PBEsol on HSE06 geometries run on monoclinic ZrO2 (space group P21/c), N on O's site next to Ta on Zr's site, charge -1, spin 1/2, on the O site with 4 Zr at a mean 2.21 Å, about C1 symmetry, nucleus: Zr with 6 O at 2.07 to 2.32 Å and 1 N at 2.19 Å, 3.26 Å from the atom with the most spin (remark: hardly checked against measurements for such a metal; the isotropic part is numerically unsure by about 3 MHz; the isotropic part lacks core polarization) finished: ⁹¹Zr isotropic hyperfine coupling constant = 13.3 MHz
G0W0@ωB97X-D3(BJ)//ωB97X-D3(BJ) run on gaseous WF5(NH2), name: amidopentafluorotungsten (remark: not checked against measurements) finished: binding energy of occupied level 1 counted down from the HOMO, degenerate levels counted once = 11.8 eV, binding energy of occupied level 2 counted down from the HOMO, degenerate levels counted once = 14.5 eV, binding energy of occupied level 3 counted down from the HOMO, degenerate levels counted once = 14.5 eV, binding energy of occupied level 4 counted down from the HOMO, degenerate levels counted once = 14.9 eV, binding energy of occupied level 5 counted down from the HOMO, degenerate levels counted once = 15.4 eV, binding energy of occupied level 6 counted down from the HOMO, degenerate levels counted once = 16.3 eV
HSE06 on r2SCAN geometries run on amorphous In-Ga oxide (In:Ga = 1:2), O atom (bonded to 1 In and 2 Ga; 3.81 Å from the defect) at interstitial H (charge +1; as a hydroxyl; nearest metals Ga at 2.5 Å, In at 2.6 Å, Ga at 2.6 Å, In at 2.7 Å and In at 2.9 Å) (remark: such values missed their lab check; a learned potential made the glass) finished: oxygen-17 quadrupolar coupling C_Q = 5.10 MHz
LC-ωPBE-D3(BJ)/SMD//B3LYP-D4 run on Ge-Si bond oxidation in an aqueous medium with ClO⁻ as the oxidant (SiGe represented by a GeH(OH)₂-SiH₃ cluster), 3 further explicit waters, etchant at 1 mol/L, multistep oxidation (remark: this method missed its lab check) finished: relative Gibbs energy of the pre-reactive complex (25 °C, separated reactants as zero) = 23.9 kJ/mol, first transition-state free energy referenced to the reactants at infinite separation (silicon–oxygen bond formation, 25 °C) = 44.4 kJ/mol, Gibbs energy change on forming the intermediate (bond not yet broken) from the isolated reactants at 25 °C = 34.9 kJ/mol, Gibbs energy of the second transition state relative to the separated reactants (Ge-O forms, Ge-Si breaks and O-Cl breaks, 25 °C) = 76.2 kJ/mol, Gibbs free energy of the product complex relative to the separated reactants at 25 °C = -413.0 kJ/mol
HSE06 on r2SCAN geometries run on amorphous indium gallium zinc oxide with an atomic ratio of In:Ga:Zn = 1:4:1, Ga atom (neighbours O at 1.84, 1.86 and 1.86 Å; nearest metal Ga at 2.66 Å; 1.75 Å from the defect) with the most spin in its sphere at an O vacancy with one H 3.0 Å away (charge 0; as a hydroxyl; the missing O was bonded to 1 In and 2 Ga; the metals nearest to the vacant site are Ga at 1.4 Å, In at 1.7 Å, Ga at 1.7 Å, Ga at 3.3 Å and Ga at 3.4 Å) (remark: a learned potential made the glass; it may ionize in a larger cell) finished: local s spin magnetization inside the PAW sphere = 0.096 electrons, α minus β p-electron population in the atom's PAW sphere = 0.076 electrons, d-orbital spin population in the atom's PAW sphere = 0.008 electrons
r2SCAN+rVV10 run on wurtzite AlN alloyed with Mg and Ti at 16.7% and 16.7% of the cation sites, respectively, (0001) film at -2% biaxial strain, one quasi-random Al32Mg8Ti8N48 cell, lowest unconstrained path found for polarization reversal in 48 formula units finished: volume per cation at the transition state = 21.79 Å³, c/a (TS) = 1.654, calculated energy gap (at the transition state) = 1.84 eV
one-shot HSE06 on r2SCAN+rVV10 orbitals and geometries run on free-standing slab model of the anatase (I41/amd) TiO₂ (101) surface containing 6 cation layers, 2×1 cell, bare, doped with 2 Dy for Ti and 1 O vacancy per 39 Å² cell, dopants in the outermost cation layer (remark: not checked against measurements; one-shot gaps come out too wide in this compound; the k-mesh can miss a band edge; 4f levels left out) finished: electron affinity (EA) at the face closest to the dopants = 3.01 eV, electron affinity χ on the far side of the film = 4.24 eV, calculated energy gap (counting any surface states) = 4.15 eV
DD-RSH-CAM run on orthorhombic antimony sulfide, point defect Cuᵢ (remark: a lower state may be missing; a charge may not be stable; this method missed its lab check) finished: most positive stable charge state = 2 e, lowest stable charge state = -3 e
optB88-vdW on rev-vdW-DF2 geometries run on bare CoSi2(111), ending in a Si-Co-Si trilayer, ordered monolayer of the amine C10H6F17N (R-NH2 → RNH2*, R = 1H,1H,2H,2H-perfluorodecyl), 2.34 molecules per nm², 2 per cell (remark: not checked against measurements; noisy by about 0.05 eV) finished: work function Φ of the uncoated substrate = 5.32 eV
r2SCAN ΔSCF on HSE06 geometries run on Si₃N₄ with an overlayer of SiO₂, N atom (bonded to 3 Si at 1.75 to 1.90 Å; 3.2 Å from the defect's centre; 3.1 Å into the amorphous Si3N4 from the interface) at an O vacancy (charge 0; 0.3 Å into the amorphous Si3N4 from the interface) in a stack (remark: atoms' shifts narrowly missed their lab check; one small model of the interface) finished: ΔBE(N 1s) vs. the interior mean of defect-free amorphous Si₃N₄ = 0.39 eV
LAK on r2SCAN geometries run on amorphous In-Ga-Zn oxide (In:Ga:Zn = 1:3:2), O atom (neighbours Ga at 1.85 Å (which has 4 O), Ga at 1.89 Å (4 O), Ga at 1.98 Å (5 O), In at 2.49 Å (6 O); 2.43 Å from the defect) at an O vacancy (charge +2; the missing O was bonded to 1 In, 2 Ga and 1 Zn; nearest metals In at 2.0 Å, Ga at 2.3 Å, Zn at 2.4 Å, Ga at 2.4 Å and In at 2.7 Å) (remark: such values missed their lab check; a learned potential made the glass; includes a lasting rearrangement of the glass) finished: oxygen-17 quadrupolar coupling C_Q = 3.53 MHz, asymmetry parameter of the nuclear quadrupole interaction = 0.32
r2SCAN+rVV10 run on Cu-site Mn at the Al-terminated θ-CuAl₂(001)–BLG coincidence interface, one solute atom per 1.08 nm², matched at 3:20 surface cells, rotated by 15°, graphene strained by 3.5% and -0.4% (remark: not checked against measurements; an idealized interface, with no sites tried inside the graphene) finished: minimum segregation energy over all sites, relative to a substitutional site in bulk CuAl₂ (negative if bound) = 0.25 eV
DD-r2SCAN run on hafnium orthosilicate (space group I4₁/amd, tetragonal), vanadium dopant on a hafnium site, net spin 0 μB at charge +1 and 1 μB at charge 0 (remark: such values missed their lab check) finished: emission FWHM at 0 K for electron capture in charge state +1 = 0.56 eV
DFT (r2SCAN) run on amorphous indium gallium zinc oxide with an atomic ratio of In:Ga:Zn = 1:3:6, Zn atom (neighbours O at 1.91, 1.93, 2.07 and 2.11 Å; nearest metal Zn at 2.88 Å; 6.22 Å from the defect) at an O vacancy holding one H (charge 0; as H on metal; the missing O was bonded to 1 In, 1 Ga and 2 Zn; nearest metals Ga at 1.9 Å, Zn at 2.0 Å, Zn at 2.3 Å, In at 2.8 Å and Ga at 3.6 Å) (remark: a learned potential made the glass; it may ionize in a larger cell; this form is never the stable one in HSE06) finished: local s spin magnetization inside the PAW sphere = 0.007 electrons, α minus β p-electron population in the atom's PAW sphere = 0.007 electrons, d-orbital spin population in the atom's PAW sphere = 0.003 electrons
hybrid DFT (HSE06) run on N-on-O substitutional defect near the amorphous HfO₂/amorphous InGaZn₄O₇ heterointerface, 0.2 Å into the amorphous InGaZn4O7 from interface 2, at a site bonded to 2 Hf + 1 Zn (remark: one site in one model) finished: M_tot (spin) for charge state +5 = 0.00 μ_B, closest-neighbor bond length of the N atom, to O, charge state +5 = 1.232 Å, IAO charge of the N atom, charge state +5 = 0.32 e
ωB97M-V//ωB97X-D3(BJ) run on gaseous Cu(acac)(py), name: (acetylacetonato)(pyridine)copper finished: Cu 3d contribution to the orbital from which the electron is removed in vertical ionisation = 58 %, O 2p contribution to the orbital from which the electron is removed in vertical ionisation = 24 %, Cu 4s contribution to the orbital from which the electron is removed in vertical ionisation = 6 %, C 2p contribution to the orbital from which the electron is removed in vertical ionisation = 4 %, root-mean-square radius of the orbital emptied on vertical ionisation = 1.6 Å